Pca2_1 HfO₂ (101) slab in vacuum (3 cation layers), polar axis [001], no adsorbates, faces labeled by the initial (as-cut) polarization direction
functional: PBEsol on r2SCAN+rVV10 geometries
remark: not checked against measurements
energy of the crystal that it was cut from relative to the bulk monoclinic (P21/c) phase: 60.0 meV per cation